First-principles data

Mg2NiPd in Fm-3m, no. 225
functional: r²SCAN
mean Bader charge on magnesium atoms: 1.57 e
mean Bader charge on nickel atoms: -1.21 e
mean Bader charge on palladium atoms: -1.94 e

YbCrPoO6 in P-31c, no. 163
functional: r²SCAN
mean Bader charge on ytterbium atoms: 2.22 e
mean Bader charge on chromium atoms: 1.97 e
mean Bader charge on polonium atoms: 2.85 e
mean Bader charge on oxygen atoms: -1.17 e

Ag3In8Ga in Pm-3m, no. 221
functional: r²SCAN
mean Bader charge on silver atoms: -0.57 e
mean Bader charge on indium atoms: 0.26 e
mean Bader charge on gallium atoms: -0.38 e

MnRhCuZn in I-4m2, no. 119
functional: r²SCAN
mean Bader charge on manganese atoms: 0.74 e
mean Bader charge on rhodium atoms: -0.84 e
mean Bader charge on copper atoms: -0.13 e
mean Bader charge on zinc atoms: 0.22 e

BaTcO4Cl in C2/m
functional: r²SCAN
mean Bader charge on barium atoms: 1.69 e
mean Bader charge on technetium atoms: 2.63 e
mean Bader charge on oxygen atoms: -0.88 e
mean Bader charge on chlorine atoms: -0.79 e

C9H12CuN2O7 in P-1, no. 2
functional: r2SCAN+rVV10
mean Bader charge on nitrogen atoms: -1.33 e
mean Bader charge on hydrogen atoms: 0.35 e
mean Bader charge on copper atoms: 1.24 e
mean Bader charge on carbon atoms: 0.66 e
mean Bader charge on oxygen atoms: -1.25 e

Ag3Cl3F2 in Cm, no. 8
functional: r²SCAN
mean Bader charge on silver atoms: 0.89 e
mean Bader charge on chlorine atoms: -0.43 e
mean Bader charge on fluorine atoms: -0.70 e

CaPtZn2 in Cmcm
functional: r²SCAN
mean Bader charge on calcium atoms: 1.40 e
mean Bader charge on platinum atoms: -1.44 e
mean Bader charge on zinc atoms: 0.02 e